Simulation summary

Ti2IrPdAl2 (space group P-6m2, #187); r²SCAN; magnitude of e²qQ/h at the Ir site: 462 MHz; highest pure quadrupole resonance frequency of iridium: 231 MHz
Mg3Ir2PtIn3 (space group P-62m, #189); r²SCAN; magnitude of e²qQ/h at the Ir site: 152 MHz; highest pure quadrupole resonance frequency of iridium: 76.1 MHz; electric field gradient (EFG) Vzz at platinum nuclei: 11.3 ×10²¹ V/m²; electric field gradient asymmetry η at the platinum nucleus: 0.00
CsIrPbH6 (space group P3m1, #156); r²SCAN; magnitude of e²qQ/h at the Ir site: 158 MHz; highest pure quadrupole resonance frequency of iridium: 79.0 MHz; electric field gradient (EFG) Vzz at lead nuclei: 3.87 ×10²¹ V/m²; electric field gradient asymmetry η at the lead nucleus: 0.00
Ta2VPt (space group P4_2/mmc, #131); r²SCAN; magnitude of e²qQ/h at the V site: 0.439 MHz; highest pure quadrupole resonance frequency of vanadium: 0.094 MHz; electric field gradient (EFG) Vzz at platinum nuclei: -6.92 ×10²¹ V/m²; electric field gradient asymmetry η at the platinum nucleus: 0.96
SrAu2Br8 (space group I422, #97); r2SCAN+rVV10; magnitude of e²qQ/h at the Au site: 12.6 MHz; highest pure quadrupole resonance frequency of gold: 6.29 MHz
Sr8Pd2Ga (space group Cm, #8); r²SCAN; magnitude of e²qQ/h at the Ga site: 23.5 MHz; highest pure quadrupole resonance frequency of gallium: 11.9 MHz
SrAu4Cd2 (space group I4/mmm, #139); r²SCAN; magnitude of e²qQ/h at the Au site: 147 MHz; highest pure quadrupole resonance frequency of gold: 82.3 MHz
Ba8RhPtAu2 (space group P2/m, #10); r²SCAN; magnitude of e²qQ/h at the Au site: 101 MHz; highest pure quadrupole resonance frequency of gold: 52.3 MHz
ordered Mg0.25Hg0.75Cl2 (space group R-3m, #166); r2SCAN+rVV10; magnitude of e²qQ/h at the Hg site: 56.1 MHz; highest pure quadrupole resonance frequency of mercury: 28.1 MHz
BaAuSn4 (space group Cmcm, #63); r²SCAN; magnitude of e²qQ/h at the Au site: 76.9 MHz; highest pure quadrupole resonance frequency of gold: 39.1 MHz
Zr2Au (space group I4/mmm, #139); r²SCAN; magnitude of e²qQ/h at the Au site: 292 MHz; highest pure quadrupole resonance frequency of gold: 146 MHz
La2Ir2In (space group Immm, #71); r²SCAN; magnitude of e²qQ/h at the Ir site: 528 MHz; highest pure quadrupole resonance frequency of iridium: 291 MHz